Q: What does DFT-HSE06 give for monoclinic CuSc<sub>5</sub>Se<sub>5</sub>S<sub>3</sub> in Cm, #8?
A: The average distance d<sub>avg</sub> from S to the 4 nearest atoms is 2.567 Å and the average distance d<sub>avg</sub> from Se to the 4 nearest atoms is 2.648 Å.

Task: estimate the rVV10 result for an aluminum-for-molybdenum substitution in α-MoTe<sub>2</sub> (on 1 of 8 sublattice sites).
Answer: highest spin magnetic moment among all atomic sites 0.239 μ_B

Task: estimate the BLYP result for neutral antisite sulfur on the selenium sublattice in orthorhombic ordered Cd<sub>0.5</sub>Hg<sub>0.5</sub>S<sub>0.5</sub>Se<sub>0.5</sub> in Pmn2<sub>1</sub>, #31 (32-site supercell, all Δμ = 0 relative to the elemental phases) (remark: doubtful: it includes the strain energy of another functional's geometry).
Answer: E<sub>form</sub> -0.35 eV

Task: estimate the DFT (LDA) result for Ca4MgGa3 in P4/mmm.
Answer: D(E) averaged from about 0.4 eV below to about 0.4 eV above E<sub>F</sub> 0.502 states/eV per atom